{"compound": "tetragonal AgSn₂GeAs₄", "space_group": "I4̄2m", "method": "r2SCAN+rVV10", "dip position in the reflection spectrum [nm]": 440, "reflectance at the dip [%]": 37}
{"compound": "Sc2RuSn", "space_group": "P4/mmm", "method": "r2SCAN meta-GGA", "real part of the dielectric function at 633 nm": -0.81, "imaginary relative permittivity (2nk) at 633 nm": 23}
{"compound": "tetragonal Nb₈Pt", "space_group": "I4/mmm", "method": "r2SCAN meta-GGA", "formation energy per atom [eV atom⁻¹]": -0.21}
{"compound": "orthorhombic Co₄GeB", "space_group": "Pnma", "method": "r2SCAN meta-GGA", "per-atom electron population of the occupied B(2p) states": 2.8, "band center ε_2p − EF of occupied B states [eV]": -4.86}
{"compound": "monoclinic AgZnPdF₆", "space_group": "C2/c", "method": "r2SCAN shifted to the HSE06 gap", "calculated blueshift of the absorption onset from the bandgap [eV]": 0.06, "direct optical absorption onset E_onset at 10 μm⁻¹ [eV]": 2.01, "α_dir(589 nm) [per μm]": 25, "photovoltaic efficiency limit of a 0.5 μm film from direct optical transitions [%]": 25.4}
{"compound": "orthorhombic ScZr₂Zn", "space_group": "Immm", "method": "r2SCAN meta-GGA", "average QTAIM charge of Sc [e]": 1.35, "average QTAIM charge of Zr [e]": 0.10, "average QTAIM charge of Zn [e]": -1.55}
{"compound": "tetragonal TaFe₉Al₂", "space_group": "P4/mmm", "method": "r2SCAN meta-GGA", "net magnetic moment μ [μ_B/atom]": 1.63}
{"compound": "hexagonal SrPd₆Al₄", "space_group": "P6̄m2", "method": "r2SCAN meta-GGA", "volume-normalized absorption cross section of a small nanosphere in water (400–700 nm) [μm²/μm³]": 22, "volume-normalized absorption cross section of a small nanosphere in water (700–1350 nm) [μm²/μm³]": 5.4}
{"compound": "tetragonal YSc₂MgO", "space_group": "P4/mmm", "method": "r2SCAN meta-GGA", "per-atom electron population of the occupied Y(4d) states": 2.4, "band center ε_4d − EF of occupied Y states [eV]": -1.49, "per-atom electron population of the occupied Sc(3d) states": 1.9, "band center ε_3d − EF of occupied Sc states [eV]": -1.33, "per-atom electron population of the occupied O(2p) states": 4.9, "band center ε_2p − EF of occupied O states [eV]": -6.50}
{"compound": "monoclinic Ag₆Ga₅", "space_group": "C2/m", "method": "r2SCAN meta-GGA", "interband imaginary permittivity ε″ at 3 eV": 6.9, "interband imaginary permittivity ε″ at 5 eV": 3.4}
{"compound": "rhombohedral Cu₂MgCr₄S₈", "space_group": "R3̄m", "method": "r2SCAN meta-GGA", "hydrostatic pressure coefficient of the energy gap [meV/GPa]": 19.1, "calculated band-gap deformation potential dE_g/d ln V [eV]": -1.84, "fractional change in magnetic moment per fractional change in volume": 0.45, "bulk modulus B [GPa]": 96.6}
{"compound": "Ba5In3Ga2Sn", "space_group": "P-6m2", "method": "r2SCAN meta-GGA", "In–Ga nearest-neighbor distance [Å]": 2.85, "Ba–Ga nearest-neighbor distance [Å]": 3.47, "Ba–Sn nearest-neighbor distance [Å]": 3.59}